Simulation summary

crystal; system; functional; remark; energy of the molecule beside the bond before it reacts (relative to the free gas and the empty glass) [eV]
a-La2Hf2O7; reaction Hf-O + H2 → Hf-H + H-O of one molecule with one Hf-O bond, at one 2.15 Å bond picked for a low transition state and for a low product, with the attacked Hf bonded to 6 O, and the leaving O to 2 Hf and 2 La at angles of 90°, 123° and 126° to the bond; PBE0-D3(BJ) on r²SCAN+rVV10 geometries; "not checked against measurements; a learned potential made the glass; other bonds change too; the search is unsure in glasses with a metal; the energy may include a settling of the glass"; 0.35
a-ZrO2; reaction Zr-O + H2S → Zr-SH + H-O of one molecule with one Zr-O bond, for one representative 2.18 Å Zr–O bond, attacked Zr coordinated by 7 O, leaving O by 3 Zr, at 102° and 103° to the breaking bond; r²SCAN+rVV10; "not checked against measurements; a learned potential made the glass; other bonds change too; the search is unsure in glasses with a metal"; 3.49
a-As2Se3; reaction Se-Se + HCl → Se-Cl + H-Se of one molecule with one Se-Se bond, at one 2.35 Å bond picked for a low transition state and for a low product, with the attacked Se bonded to 1 Se and 1 As, and the leaving Se to 1 Se and 1 As at an angle of 92° to the bond; rev-vdW-DF2 on r²SCAN+rVV10 geometries; "not checked against measurements; a learned potential made the glass"; 0.05
a-Hf2Si2O5N2; reaction Si-O + NH3 → Si-NH2 + H-O of one molecule with one Si-O bond, at one 1.61 Å bond picked for a low product, with the attacked Si bonded to 3 O and 1 N, and the leaving O to 1 Si and 1 Hf at an angle of 97° to the bond; PBE0-D3(BJ) on r²SCAN+rVV10 geometries; "not checked against measurements; a learned potential made the glass; other bonds change too; the search is unsure in glasses with a metal"; -0.37
hydrogenated a-C containing 36 atom % H (C96H54 supercell); reaction C-C + HBr → C-Br + H-C of one molecule with one C-C bond, at one 1.58 Å bond picked for a low transition state, with the attacked C bonded to 4 C, and the leaving C to 1 H and 2 C at angles of 110° and 125° to the bond; r²SCAN+rVV10; "not checked against measurements; the glass is a bond-switching model; the molecule is no longer intact at the start"; -1.55
a-WO3; reaction W-O + H2O → W-OH + H-O of one molecule with one W-O bond, representative W–O bond, 1.69 Å long, attacked W 5-coordinated by O, leaving O 1-coordinated by W; PBE0-D3(BJ) on r²SCAN+rVV10 geometries; "not checked against measurements; a learned potential made the glass; its cells are open ones, with large voids; the search is unsure in glasses with a metal"; -0.55
a-SiOC (9 at.% C, H-free, Si42C10O64 supercell); reaction Si-O + CH3OH → Si-OCH3 + H-O of one molecule with one Si-O bond, cleavage of one 1.68 Å bond chosen for a low-lying product, between an attacked Si bonded to 3 O and 1 C and a leaving O bridging 2 Si at an angle of 125°; rev-vdW-DF2 on r²SCAN+rVV10 geometries; "not checked against measurements; the glass is a bond-switching model"; -0.58
methyl-terminated OSG (SiCOH) with Me/Si = 1.0 (Si22C22O33H66 cell); reaction Si-CH3 + HBr → Si-Br + CH4 of one molecule with one Si-CH3 bond, single site chosen for a low-energy product: bond length 1.85 Å, Si under attack with 2 O and 2 C neighbors, departing C with 3 H and 1 Si neighbors and angles to the bond of 111°, 111° and 112°; rev-vdW-DF2 on r²SCAN+rVV10 geometries; "not checked against measurements; the glass is a bond-switching model"; -0.31
amorphous GeSe; reaction Ge-Ge + H2S → Ge-SH + H-Ge of one molecule with one Ge-Ge bond, at one 2.59 Å bond picked for a low transition state, with the attacked Ge bonded to 3 Se and 1 Ge, and the leaving Ge to 2 Se and 2 Ge at angles of 95°, 100° and 168° to the bond; r²SCAN on r²SCAN+rVV10 geometries; "not checked against measurements; a learned potential made the glass"; 0.45
hydrogenated amorphous silicon-carbon alloy (a-SiC:H) with 42 at.% H (model composition Si40C44H60); reaction Si-H + HBr → Si-Br + H2 of one molecule with one Si-H bond, attack at Si bearing 1 H and 3 C, leaving H attached to 1 Si, at one 1.5 Å bond selected for a low-energy TS; r²SCAN on r²SCAN+rVV10 geometries; "not checked against measurements; the glass is a bond-switching model"; 0.04
amorphous Ga2O3; reaction Ga-O + H2 → Ga-H + H-O of one molecule with one Ga-O bond, at one 1.78 Å bond picked for a low transition state and for a low product, with the attacked Ga bonded to 4 O, and the leaving O to 2 Ga at an angle of 140° to the bond; PBE0-D3(BJ) on r²SCAN+rVV10 geometries; "not checked against measurements; a learned potential made the glass; the search is unsure in glasses with a metal"; 0.20
a-GeO2; reaction Ge-O + HCl → Ge-Cl + H-O of one molecule with one Ge-O bond, breaking one 1.75 Å bond, chosen for its low saddle-point energy, between an attacked Ge with 4 O ligands and a leaving O linking 2 Ge at an angle of 128°; PBE0-D3(BJ) on r²SCAN+rVV10 geometries; "not checked against measurements; a learned potential made the glass"; -0.44